Calculated properties

Compound; Case; Method; Remark; Result
PdTe2 on 4H-SiC(000-1); -; r²SCAN with HSE06 band edges; this method failed its lab check; "n-type Schottky barrier 1.55 eV; p-type Schottky barrier 1.58 eV"
La (111) on a BaF₂ (111) (fluorite structure) substrate; -; r²SCAN+rVV10 with HSE06 band edges; -; n-type Schottky barrier 1.76 eV
Cu with Al in solid solution (850 K); -; r²SCAN; -; "free energy of grain boundary segregation -0.149 eV; E_seg at the most stable site -0.232 eV; excess volume per solute atom 2.638 Å3"
cubic BP (110)/cubic SrTiO₃ (110); -; r²SCAN+rVV10 with HSE06 band edges; -; "VBO (BP − SrTiO₃) 2.76 eV; CBO (BP − SrTiO₃) 1.38 eV"
amorphous Y0.8Ta0.2O1.7 on GaN; -; r²SCAN with hybrid band edges; "a learned potential made the glass; this method failed a lab check: barrier for electrons"; electron tunneling barrier 1.481 eV
bilayer NiI2; -; r²SCAN+rVV10; -; "separation work 0.227 J/m^2; in-plane interlayer spring constant per unit area (k∥) 9.9 GPa/nm; spacing between the closest atomic planes of the two layers 3.587 Å"
tetragonal K₂PtCl₄ (001)/monoclinic HfZrO₄ (001) [ferroelectric hafnia (100)] stack; -; r²SCAN+rVV10; -; "interface separation energy 0.23 J/m^2; shortest interatomic distance across the interface 2.72 Å; interface dipole potential -0.54 eV"
P occupying the Si site at the SiO₂/Si(111) boundary, abrupt model; 0.65×10¹⁴ cm⁻²; r²SCAN; "an idealized interface; this method failed its lab check"; ΔE_seg (bulk Si → interface) -0.34 eV